compound; symmetry; functional; V/N [Å3/atom]
rhombohedral Au6Pd; #166; r²SCAN; 17.2